First-principles data

crystal	space group	system	theory	remark	result
o-HfO2	Pca21	H interstitial defect neighboring a H interstitial defect (H_i–H_i), in its lowest form at each charge	DD-r2SCAN	not checked against measurements	P_min (q = 0), lowest principal value of the elastic dipole tensor P_ij (P > 0 for expansion) 6.7 eV; P_2 (q = 0), elastic dipole tensor eigenvalue with P_1 ≤ P_2 ≤ P_3 (positive for expansion) 7.3 eV; maximum eigenvalue of the elastic dipole tensor P_ij for q = 0 (positive = expansive) 9.5 eV
isolated He⁰–N⁰ atom pair	-	lowest electronic state found, spin-unrestricted	scalar-relativistic r2SCAN	-	⟨S²⟩ at 0.25 Å 0.75; ⟨S²⟩ at 0.3 Å 0.75; ⟨S²⟩ at 0.35 Å 0.75; ⟨S²⟩ at 0.4 Å 0.75; ⟨S²⟩ at 0.45 Å 0.75; ⟨S²⟩ at 0.5 Å 0.75
isolated Ge⁰–Ir⁰ atom pair	-	lowest electronic state found, spin-unrestricted	scalar-relativistic r2SCAN	-	excess of α over β electrons at an interatomic distance of 0.35 Å 3; excess of α over β electrons at an interatomic distance of 0.4 Å 3; excess of α over β electrons at an interatomic distance of 0.45 Å 3; excess of α over β electrons at an interatomic distance of 0.5 Å 1; excess of α over β electrons at an interatomic distance of 0.6 Å 1; excess of α over β electrons at an interatomic distance of 0.7 Å 1
regular network In-O bond near the interface of a-InGaZn4O7 with an a-HfO2 overlayer	-	0.7 Å into the amorphous InGaZn4O7 from interface 2, total charge 0, reaction: among the atoms of In-O + HF, a step that breaks Ga-F, Zn-O, Zn-O, Zn-O, O-Hf, Hf-O, Hf-O and O-H and forms Zn-F, Zn-O, Zn-O, O-Hf, O-Hf, Hf-O, Hf-O and O-H	RPBE	one path at one site in one model; a more direct path may be much lower; an end point may not be fully relaxed; may include a change elsewhere in the stack; more than one step, with one saddle converged; not checked against measurements	apparent activation energy relative to the separated neutral site and gas-phase HF 0.86 eV
bare W(110) vs. amorphous Si3N4 (4.3 nm⁻² NH2, 4.3 nm⁻² NH)	-	initial uptake of tricarbonyl(cycloheptatriene)molybdenum after the inhibitor acetylacetone (enol) (100 Pa; a layer with a one-molecule gap in each cell wherever it stays), precursor at 10 Pa	transition-state theory on rev-vdW-DF2//r2SCAN+rVV10 (no better than guessing on published processes)	this method missed its lab check on sticking probabilities; first steps on ideal surfaces, not a film's selectivity; one patch of a glass that a learned potential made; the slab has a lower form; this approach missed its lab check on selectivity; uptake on W(110) may be too high	base-10 logarithm of the uptake rate on W(110) relative to Si3N4 at 150 °C 15.4; base-10 logarithm of the uptake rate on W(110) relative to Si3N4 at 250 °C 13.5; base-10 logarithm of the uptake rate on W(110) relative to Si3N4 at 350 °C 12.2
amorphous In-Ga-Zn oxide (In:Ga:Zn = 2:3:1)	-	O atom (bonded to 1 In and 2 Ga; 3.28 Å from the defect) at interstitial H (charge -1; as a hydroxyl; nearest metals Ga at 2.5 Å, In at 2.5 Å, Ga at 2.6 Å, Ga at 3.0 Å and Ga at 3.0 Å)	HSE06 on r2SCAN geometries	such values missed their lab check; a learned potential made the glass; it may ionize in a larger cell; metals trap two of the electrons, and in HSE06 such forms are almost never as stable as charge +1	electric quadrupole coupling constant C_Q of the O-17 nucleus 5.40 MHz
interstitial fluorine impurity in an asymmetric Σ75 coincidence boundary of fcc copper, (3 -4 0)/(2 -11 10), 52.2°	-	site ranked 2 of 62 from the most stable by a learned potential, 1.04 solute atoms per nm²	PBEsol + Landauer transport	the same calculation in r2SCAN missed its lab check on pure metals' clean boundaries; the solute changed the boundary's structure	solute-induced increase in specific grain boundary resistance 0.071 fΩ m²; ASR (area-specific resistance) 0.266 fΩ m²; ⟨R⟩, average electron reflection probability 23.7 %; areal Landauer conductance 0.8916 ×10¹⁵ S/m²
the gas-phase dissociative electron attachment e⁻ + AlCl2(dmp) → AlCl2 + dmp⁻	-	dmp: 3-dimethylaminopropyl	PBE0-D3(BJ)//ωB97X-D3(BJ)	not checked against measurements	thermochemical threshold at 0 K 4.71 eV
amorphous Hf2Si2O5N2	-	reaction Hf-O + H2O → Hf-OH + H-O of one molecule with one Hf-O bond, mean over 3 typical bonds	r2SCAN on r2SCAN+rVV10 geometries	barely checked against measurements; a learned potential made the glass; probably about 0.2 eV too low, to judge by coupled cluster on molecules; the search is unsure in glasses with a metal; many such bonds gave no path; at some sites the attacked bond doesn't fully break; a higher saddle may lie on the way; at some sites a higher saddle may lie on the way	transition-state energy relative to the gas-phase molecule and pristine glass 1.25 eV
Ag	Fm-3m	in shear on (001) along [100], other stresses relaxed	DFT-PBEsol	-	τ_true at shear strain γ = 14% 2.95 GPa
chlorine-on-oxygen substitutional defect in InGaZnO4 (amorphous, 270 K/ps cooling)	-	at an O site originally bonded to Ga at 1.82 Å, In at 2.14 Å, In at 2.32 Å	DD-PBE0	a learned potential made the glass; not checked against measurements; one site in one model; includes a lasting rearrangement of the glass	E_CBM - E(1+/1-) -0.08 eV
wurtzite AlN	P63mc	Zr-for-Al substitution (Zr_Al), charge +1, no free-carrier scattering, 1e20 defects/cm³, 300 K, relaxation-time approximation	r2SCAN + T-matrix and Boltzmann transport	this method missed its lab check on dopants that give free carriers; the defect's scattering is probably a little low	frequency below which phonons carry 50% of the heat 5.0 THz; phonon mean free path at 50% cumulative thermal conductivity 100 nm